MS-PBEl predicts that germanium-site gallium (Ga$_{Ge}$) (next to 5 Ni and 4 Pt) in tetragonal PtNi$_3$Ge$_2$ in P4mm (Ga doping level: 12.5%) has a density of states within about 0.4 eV of the Fermi energy of 0.279 states/eV per atom.